Simulation summary

the reaction HCOOH* → COOH* + H* on Ru(10-15) precovered with 2.2 tmm per nm², 1.35 nm² cell, tmm: trimethylenemethane
functional: r²SCAN+rVV10//rev-vdW-DF2
remark: the same calculation in rev-vdW-DF2 missed its lab check on clean surfaces' barriers; the layer rearranges into a lower form than its reference; the layer has a lower arrangement that the search missed; the barrier may be too high, as the path starts above the reactants' lowest state; counts from the reactant's rearranged layer; the top may be too high, as its layer is in a higher form than the reactant's; the search may have missed a lower arrangement of the layer
reverse reaction barrier with respect to separately adsorbed products: 1.10 eV

HCOOH(a) → HCO(a) + OH(a) on Mo(110) precovered with 10.7 × 10¹⁴ CO/cm², lateral cell area: 1.12 nm²
functional: RPBE//rev-vdW-DF2
remark: the barrier may be too high, as the path starts above the reactants' lowest state
reverse reaction barrier with respect to separately adsorbed products: 1.51 eV
ETS(covered) − ETS(clean), both relative to the gas phase: 2.42 eV